PET-OMAD-S (machine-learned potential) run on ReSTe (#216) finished: isotropic shear modulus μ (Hill approximation) = 38.39 GPa, VRH-averaged elastic modulus E = 100.1 GPa, elastic stiffness constant C11 = 123.1 GPa, elastic stiffness constant C12 = 66.28 GPa, elastic stiffness constant C44 = 46.94 GPa, Poisson's ratio (Hill) = 0.304